[r2SCAN meta-GGA] ZnO (P63mc), wurtzite structure, under a constant hydrostatic pressure of 4 GPa, in tension along [0001], other stresses relaxed, stress and strain counted from the hydrostatic state: min. Zn-O distance at max. stress (neighbors defined at zero strain) = 1.98 angstrom, maximum Zn–O bond length at peak stress (bonds as defined in the unstrained crystal) = 2.20 angstrom